DFT results

Crystal, Symmetry, Theory, Result
Li2CoTcO4, Cm, r²SCAN+U, max. atomic moment 2.55 μB; magnetisation μ0M 0.00 T
SmPdGa3, I4mm, PBE, V/N 20 Å^3/atom